Computed values

Calculations on the gas-phase dissociative electron attachment e⁻ + WO2(NMe2)2 → WO2(NMe2)⁻ + NMe2 with B2GP-PLYP-D3(BJ)//ωB97X-D3(BJ) (remark: not checked against measurements) yield a thermochemical reaction threshold ΔE(0 K) of 2.31 eV.
With B2GP-PLYP-D3(BJ)//ωB97X-D3(BJ), we obtain for the gas-phase dissociation SiH2Et2 → SiHEt2 + H (remark: not checked against measurements) a bond cleavage energy at 0 K of 3.87 eV.
With HSE06 on r²SCAN geometries, we obtain for a Zn atom (bonded to 5 O at 2.04 to 2.23 Å) in amorphous 5:1:3 indium-gallium-zinc oxide (quenched structure 2, no defects) (remark: such values missed their lab check; a learned potential made the glass; the sign means little, as η is near 1) a ⁶⁷Zn quadrupolar coupling constant C_Q of -12.6 MHz.
Calculations on MoO2Cl2 adsorbed on a full inhibitor layer of hexafluoroacetylacetone (enol) (bound by Hhfac → C5HO2F6* + ½ H2; 2.6 per nm²) on bare (110) face of molybdenum (10 Pa gas pressure, 1.54 nm² cell) with transition-state theory on r²SCAN+rVV10 (remark: not checked against measurements; it binds more strongly between the inhibitors; with estimated vibrations) yield a log10 of the equilibrium fractional coverage by the intact molecule at 400 °C, ignoring reactions of -10.1.
With DFT-PBEsol, we obtain for a 6-atom Ni cluster on bare TiN(111), ending in Ti (lowest form found, unreacted with the surface) (remark: the same calculation in r2SCAN+rVV10 missed its lab check; the program warned about an electronic state; the slab's magnetism may be an artefact) an average adatom–adatom binding energy per atom of the cluster, isolated-adatom reference (positive = attractive) of 0.38 eV.
Calculations on gaseous B(OiPr)3 (name: triisopropoxyborane) with ωB97M-V without VV10//ωB97X-D3(BJ) (remark: not checked against measurements) yield a mean static electronic polarizability volume α′ of 20.7 Å3.
Calculations on the C–C complex (C_O–C_O) in bixbyite In2O3 [Ia-3, no. 206] (charge +4, C1 symmetry, local vibrational mode: the highest of 6 found about its light atoms, shared by the defect's C and C) with PBEsol at r²SCAN's lattice (remark: its lab check passed, but had no case like this; further local modes may be missing) yield a harmonic vibrational frequency of 1391 cm-1.
With HSE06 on r²SCAN geometries, we obtain for SiO2 [P3121] (α-quartz structure, in hydrostatic tension) (remark: not checked against measurements; the structure may change to another form before the highest stress) an ideal hydrostatic tensile strength (estimated at the r2SCAN peak strain) of 31.9 GPa.